Calculated properties

Within DFT-PBEsol, Cd2SSe (P3m1) is found to have a mass per unit volume of 5.252 g/cm³, an average nearest-neighbor distance of 2.557 angstrom, a unit cell dimension a of 4.219 angstrom, a lattice parameter c of 6.890 angstrom and a mean Cd-site bond distance (CN = 4) of 2.585 angstrom.
SnPbSr₂F₈ (No. 99) was studied in PBE+D3(BJ), where its mass per unit volume equals 5.528 g/cm³, its average nearest-neighbor distance equals 2.305 angstrom, its unit cell dimension a equals 4.401 angstrom, its lattice parameter c equals 10.13 angstrom and its Sr-site bond distance averaged over the first neighbor shell equals 2.757 angstrom.
Mo₂VWTe₈ (No. 156) was studied in rev-vdW-DF2, where its mass per unit volume equals 7.910 g/cm³, its average nearest-neighbor distance equals 2.725 angstrom, its unit cell dimension a equals 3.546 angstrom, its lattice parameter c equals 27.91 angstrom and its mean V-site bond distance (CN = 6) equals 2.695 angstrom.
Within DFT-PBEsol, Pb₄S₃Te (No. 8) is found to have a mass per unit volume of 6.553 g/cm³, an average nearest-neighbor distance of 2.828 angstrom, a unit cell dimension a of 15.60 angstrom, a b of 4.467 angstrom, a lattice parameter c of 9.798 angstrom and a lattice parameter β (conventional cell) of 128.6 deg.
B2 ScRu (Pm-3m) (-3.6% uniaxial strain along [001]) was studied in DFT-PBE, where its mass per unit volume equals 7.461 g/cm³, its average nearest-neighbor distance equals 2.765 angstrom, its distance from ruthenium to the closest atom in its first coordination shell equals 2.765 angstrom, its longest Ru bond length in the first coordination shell equals 2.765 angstrom and its mean transverse normal strain equals 0.995 %. When unstrained ScRu (B2, Pm-3m) is measured, the density is 7.4 g/cm³.
Within DFT-PBE, IrCoSi₄ (No. 166) is found to have a mass per unit volume of 7.084 g/cm³, an average nearest-neighbor distance of 2.354 angstrom, a unit cell dimension a of 3.878 angstrom, a lattice parameter c of 39.26 angstrom and a mean Ir-site bond distance (CN = 8) of 2.468 angstrom.
Within DFT-PBEsol, L10 iron palladium (No. 123) is found to have a mass per unit volume of 10.16 g/cm³, an average nearest-neighbor distance of 2.650 angstrom, a unit cell dimension a of 2.670 angstrom, a lattice parameter c of 3.719 angstrom and a mean Fe-site bond distance (CN = 12) of 2.657 angstrom. Experimentally, it has a = 2.73, c = 3.73 Å (L1_0, small primitive tetragonal cell).
Within DFT-PBE, In2GaAlSe6 (P-6m2) is found to have a mass per unit volume of 5.228 g/cm³, an average nearest-neighbor distance of 2.605 angstrom, a unit cell dimension a of 4.233 angstrom, a lattice parameter c of 16.38 angstrom and a Se-site bond distance averaged over the first neighbor shell of 2.642 angstrom.
Within DFT-PBE, LiPd₃ (No. 221) is found to have a mass per unit volume of 9.279 g/cm³, an average nearest-neighbor distance of 2.743 angstrom, a unit cell dimension a of 3.879 angstrom and a mean Li-site bond distance (CN = 12) of 2.743 angstrom.
In₂SeS (No. 156) was studied in PBE+D3(BJ), where its mass per unit volume equals 5.093 g/cm³, its average nearest-neighbor distance equals 2.601 angstrom, its unit cell dimension a equals 3.965 angstrom, its lattice parameter c equals 16.32 angstrom and its mean In-site bond distance (CN = 4) equals 2.650 angstrom.
Zr₂PbBaO₆ (No. 123) was studied in DFT-PBEsol, where its mass per unit volume equals 7.170 g/cm³, its average nearest-neighbor distance equals 2.250 angstrom, its unit cell dimension a equals 4.164 angstrom, its lattice parameter c equals 8.322 angstrom and its mean Zr-site bond distance (CN = 6) equals 2.081 angstrom.
gold(I) bromide (No. 186) was studied in PBE+D3(BJ) (remark: doubtful), where its mass per unit volume equals 8.333 g/cm³, its average nearest-neighbor distance equals 2.491 angstrom and its shortest interatomic distance involving Au equals 2.491 angstrom. In the lab, AuBr (tetragonal) shows a density of 8.2 g/cm³ (298 K).